Computed values

HSE06 + spin-orbit coupling gives In0.6875Al0.0625Ga0.25P0.625Sb0.375/In0.625Al0.125Ga0.25As on InAs0.6875P0.3125(001) a CBO (In₀.₆₂₅Al₀.₁₂₅Ga₀.₂₅As − In₀.₆₈₇₅Al₀.₀₆₂₅Ga₀.₂₅P₀.₆₂₅Sb₀.₃₇₅) of -0.343 eV, a VBO (In₀.₆₈₇₅Al₀.₀₆₂₅Ga₀.₂₅P₀.₆₂₅Sb₀.₃₇₅ − In₀.₆₂₅Al₀.₁₂₅Ga₀.₂₅As) of 0.185 eV, a computed band gap Eg of In₀.₆₈₇₅Al₀.₀₆₂₅Ga₀.₂₅P₀.₆₂₅Sb₀.₃₇₅ of 0.697 eV and a computed band gap Eg of In₀.₆₂₅Al₀.₁₂₅Ga₀.₂₅As of 0.539 eV.

r²SCAN+rVV10 predicts that magnesium orthogermanate (110) covered by HoRh (110) (remark: this method failed a lab check: work of separation) has an interface separation energy of 2.81 J/m2.

r²SCAN+rVV10 with HSE06 band edges gives the FeCo (110)/barium trisulfide (100) contact (remark: this method failed a lab check: a barrier's change between two metals on one substrate) an Ec − EF at the interface of 2.06 eV and an EF − Ev at the interface of 0.390 eV.

r²SCAN+rVV10 with HSE06 band edges predicts that strontium oxide (100) on lithium chloride (100) has a VBO (SrO − LiCl) of 0.499 eV and a CBO (SrO − LiCl) of -2.62 eV.

r²SCAN+rVV10 gives cubic lanthanum oxide (110) covered by zinc selenide (110) an interface separation energy of 1.21 J/m2, a minimum distance across the interface d_min of 1.93 Å and an interface dipole barrier of 2.82 eV.

r2SCAN gives La₈Ge₅Te (I-4, no. 82) a work of adhesion Wad on Mg(0001) (r2SCAN) of 1.08 J/m2 and a wetting ratio with the magnesium (0001) surface calculated using the r²SCAN meta-GGA of 0.885.

r²SCAN+rVV10 gives In(101) on MgO(110) (rock salt structure) an interface spacing of 2.45 Å.

r²SCAN+rVV10 gives nickel disilicide (110) covered by niobium (110) an interface separation energy of 4.02 J/m2, a minimum distance across the interface d_min of 2.52 Å and a Φ(Nb) − Φ(NiSi₂) of -0.0267 eV.